DFT results

## the reaction Ir(acac)2* → Ir(acac)* + acac* on Ir(100), acac: acetylacetonate
optB88-vdW//rev-vdW-DF2 results
remark: the same calculation in rev-vdW-DF2 missed its lab check; the barrier may be far too high, as the path may not begin at the reactant's lowest pose
energy barrier for the surface reaction from the adsorbed initial state: 0.76 eV